Calculated properties

Within rev-vdW-DF2, H2O adsorbed on Si-terminated C54-TiSi2(111) (remark: this method missed its lab check on binding energies) is found to have a Gibbs adsorption energy within the harmonic approximation at 200 °C and 10 Pa of 0.76 eV, a Gibbs adsorption energy within the harmonic approximation at 300 °C and 10 Pa of 0.98 eV and a Gibbs adsorption energy within the harmonic approximation at 400 °C and 10 Pa of 1.19 eV.

the SiF4 adsorbate on a Ni/Si-terminated NiSi(010) slab (bulk axes b < a < c) was studied in rev-vdW-DF2 (remark: this method missed its lab check on binding energies), where its Gibbs adsorption energy within the harmonic approximation at 200 °C and 10 Pa equals 0.88 eV, its Gibbs adsorption energy within the harmonic approximation at 300 °C and 10 Pa equals 1.08 eV and its Gibbs adsorption energy within the harmonic approximation at 400 °C and 10 Pa equals 1.29 eV.

CuI* on Cu(111) was studied in r²SCAN+rVV10//rev-vdW-DF2 (remark: the same calculation in rev-vdW-DF2 missed its lab check on binding energies), where its Gibbs adsorption energy within the harmonic approximation at 200 °C and 10 Pa equals -1.93 eV, its Gibbs adsorption energy within the harmonic approximation at 300 °C and 10 Pa equals -1.69 eV and its Gibbs adsorption energy within the harmonic approximation at 400 °C and 10 Pa equals -1.46 eV.

Within optB88-vdW//rev-vdW-DF2, CH3NH2 adsorbed on Mo(111) (remark: the same calculation in rev-vdW-DF2 missed its lab check on binding energies) is found to have a Gibbs adsorption energy within the harmonic approximation at 200 °C and 10 Pa of -0.09 eV, a Gibbs adsorption energy within the harmonic approximation at 300 °C and 10 Pa of 0.14 eV and a Gibbs adsorption energy within the harmonic approximation at 400 °C and 10 Pa of 0.37 eV.

Within r²SCAN+rVV10//rev-vdW-DF2, the cyclic adsorbate cyclo[CH(CH2CH3)CH2CH2CH2CH2] on an Ir(211) slab (remark: the same calculation in rev-vdW-DF2 missed its lab check on binding energies) is found to have a Gibbs adsorption energy within the harmonic approximation at 200 °C and 10 Pa of -0.05 eV, a Gibbs adsorption energy within the harmonic approximation at 300 °C and 10 Pa of 0.22 eV and a Gibbs adsorption energy within the harmonic approximation at 400 °C and 10 Pa of 0.48 eV.

Within rev-vdW-DF2, TiCl4 adsorbate on Al-terminated γ-TiAl (110) (remark: this method missed its lab check on binding energies) is found to have a Gibbs adsorption energy within the harmonic approximation at 200 °C and 10 Pa of -1.10 eV, a Gibbs adsorption energy within the harmonic approximation at 300 °C and 10 Pa of -0.83 eV and a Gibbs adsorption energy within the harmonic approximation at 400 °C and 10 Pa of -0.56 eV.

Within rev-vdW-DF2, cyclo[C(CH3)CH2CH2CH2CH] adsorbed on Sc/Si-terminated ScSi(010) (axes c < a < b) (remark: this method missed its lab check on binding energies; the program warned about an electronic state) is found to have a Gibbs adsorption energy within the harmonic approximation at 200 °C and 10 Pa of 0.39 eV, a Gibbs adsorption energy within the harmonic approximation at 300 °C and 10 Pa of 0.65 eV and a Gibbs adsorption energy within the harmonic approximation at 400 °C and 10 Pa of 0.90 eV.

Within rev-vdW-DF2, Si2H6* on Si-terminated TaSi2(10-12) (remark: this method missed its lab check on binding energies; an adsorbate has partly split) is found to have a Gibbs adsorption energy within the harmonic approximation at 200 °C and 10 Pa of -0.10 eV, a Gibbs adsorption energy within the harmonic approximation at 300 °C and 10 Pa of 0.17 eV and a Gibbs adsorption energy within the harmonic approximation at 400 °C and 10 Pa of 0.44 eV.